When a (100)-oriented surface of tetragonal YPd2Ge2 in #139 (film thickness 8.4 Å) is calculated with SCAN+rVV10, the work function is 4.4 eV.

When a (101)-oriented surface of tetragonal Rh5Cu in #123 (film thickness 10.4 Å) is calculated with SOGGA, the work function is 4.7 eV.

When a (100)-oriented surface of tetragonal MgAgCu2 in #119 (film thickness 9.6 Å) is calculated with PBEsol, the density of states within about 0.2 eV of the Fermi level is 0.405 states/eV per atom.

When copper substituting for palladium (Cu_Pd) in rhombohedral SrMgPdAg in #160 (1 in every 8 substituted) is calculated with HSE06, the substitution energy is 1.4 eV.